{"formula": "amorphous InGaZnO4", "case": "Ga atom (bonded to 5 O; 3.24 Å from the defect) at an O vacancy (charge 0; the missing O was bonded to 2 Ga and 1 Zn; nearest metals Ga at 2.3 Å, Zn at 2.7 Å, Ga at 3.1 Å, Ga at 3.2 Å and Zn at 3.5 Å)", "xc": "LAK on r2SCAN geometries", "remark": "such values missed their lab check; a learned potential made the glass; includes a lasting rearrangement of the glass; the sign means little, as η is near 1", "⁷¹Ga quadrupole coupling constant (C_Q) [MHz]": 11.0}